Computed values

According to RPBE//r²SCAN+rVV10, the ligand transfer F* + AlCl2(CH3) → Cl* + AlFCl(CH3), which hands Cl to a top Al atom (originally bonded to 2 O and 2 F) on α-Al2O3(0001) slab with a fluorinated surface holding 10.2 F per nm² (cell area 1.37 nm²) (remark: not checked against measurements; the starting site has a lower form) has an adsorption energy before reaction (negative if bound) of -0.66 eV, an energy change of reaction, separated reactants to products after desorption of 0.03 eV, a reaction energy with products still adsorbed, relative to the separated reactants of -0.17 eV and an E_des of the gaseous product of 0.20 eV.
At the RPBE//r²SCAN+rVV10 level, the etch step (*Si)Si(OH)3 + H2O(g) → *SiH + Si(OH)4(g) (H2O breaking the last Si-Si back bond; once the site has reacted with 2 H2O) on hydrogen-terminated silicon (110) with one Si-H bond per top-layer atom (in-plane cell area of 1.25 nm²) (remark: not checked against measurements) shows a reactant adsorption energy (negative if bound) of -0.18 eV.
At the rev-vdW-DF2//r²SCAN+rVV10 level, the etch step (*Ge)(*GeH)GeBr2 + HBr(g) → (*Ge)GeBr3 + *GeH2 (HBr breaking the Ge-Ge chain bond; once the site has reacted with 1 HBr) on hydrogen-terminated germanium (110) with one Ge-H bond per top-layer atom (in-plane cell area of 1.36 nm²) (remark: not checked against measurements) shows a reactant adsorption energy (negative if bound) of -0.24 eV.
According to r²SCAN+rVV10, the reaction N-H* + SiH3(NEt2) → N-SiH3* + HNEt2 (first ligand exchange) on β-Si3N4(0001) slab with 6.0 NH2 and 6.0 NH surface sites per nm² (simulation cell of area 1.50 nm²) (remark: not checked against measurements) has a reactant adsorption energy (negative if bound) of -0.54 eV, a final-state energy with the by-product desorbed, referenced to the isolated reactants of -0.39 eV, a relative energy of the adsorbed product state before desorption (separated reactants = 0) of -0.68 eV and a gaseous product desorption energy of 0.29 eV.
At the r²SCAN+rVV10 level, the reaction O-SiHCl2* + H2 → O-SiH2Cl* + HCl (co-reactant's ligand exchange; following O-H* + SiHCl3 → O-SiHCl2* + HCl; the grafted Si is bonded to one O of the surface) on α-cristobalite SiO2(101) slab with 4.9 single Si–OH groups per square nanometer of surface (simulation cell of area 1.63 nm²) (remark: not checked against measurements) shows a reactant adsorption energy (negative if bound) of -0.05 eV, a final-state energy with the by-product desorbed, referenced to the isolated reactants of 1.07 eV, a reaction energy from separated reactants to separated products at the most favorable site found of 0.98 eV, a relative energy of the adsorbed product state before desorption (separated reactants = 0) of 0.86 eV and a gaseous product desorption energy of 0.20 eV.